Ca$_{2}$Ir$_{4}$InGe$_{3}$ in P$\bar{4}$m2 by r2SCAN meta-GGA → incompressibility 141 GPa
Rb$_{2}$ReI$_{2}$Br$_{4}$ in I4/m by r2SCAN+rVV10 → EFG V$_{zz}$ (Br) 31.7 ×10²¹ V/m², bromine electric field gradient (EFG) asymmetry parameter 0.04, magnitude of e²qQ/h at the Br site 237 MHz, frequency of the uppermost Br NQR line 118 MHz
BaPdNp$_{2}$S$_{4}$ in Cmcm by r2SCAN meta-GGA → avg. Bader vol. (Ba) 26.1 Å³, avg. Bader vol. (Pd) 19.8 Å³, avg. Bader vol. (Np) 20.9 Å³, avg. Bader vol. (S) 27.0 Å³
KPuO$_{2}$(NO$_{3}$)$_{3}$ in C2/c by r2SCAN+U → net magnetization 0.12 μB per atom
CsTbS$_{2}$ in R$\bar{3}$m by r2SCAN+rVV10 → electron effective mass m$_{n}$* (density of states) 1.2 m_0, conduction-band effective DOS at 300 K 3.1e+19 cm⁻³, ΔE to next CB 2.10 eV, effective mass (holes) 0.93 m_0, density-of-states mass m$_{d}$* for holes 1.9 m_0, hole effective density of states (Nv) at 300 K 6.5e+19 cm⁻³
AuScTe$_{2}$ in Amm2 by r2SCAN+rVV10 → L* value 73, CIELAB a* -1, CIELAB b* (+ yellow, − blue) 0.00, chroma in the CIE L*a*b* colour space 1
Sr2IrZn2 in C2/m by r2SCAN meta-GGA → plasma frequency 3.20 eV, rms Fermi velocity ⟨v_F²⟩^(1/2) 4.71 ×10⁵ m/s, bulk resistivity × electron mean free path 24.1 ×10⁻¹⁶ Ω m², ω$_{p}$,min 2.93 eV, maximum Drude plasma frequency 3.64 eV, product of resistivity and electron mean free path along the most favourable axis 19.4 ×10⁻¹⁶ Ω m²
BiNbO4 in C2/c by r2SCAN meta-GGA → valence-band separation E$_{v1}$ − E$_{v2}$ 0.24 eV